DFT results

Compound  Symmetry  System  Method  Result
PdAuSn8  C222  -0.8% uniaxial strain along [010]  DFT (PBEsol)  lattice constant a 6.531 Å; lattice constant b 11.49 Å; lattice constant c 6.440 Å; density 8.614 g/cm³; mean distance to the nearest neighbour 2.795 Å; shortest distance from Pd to its first shell of neighbours 2.788 Å
Ga5AlP6  P3m1  +1% uniaxial strain along [1-100]  DFT (PBE)  lattice constant a 3.908 Å; lattice constant c 19.16 Å; density 3.705 g/cm³; mean distance to the nearest neighbour 2.384 Å; shortest distance from P to its first shell of neighbours 2.381 Å; longest distance from P to its first shell of neighbours 2.395 Å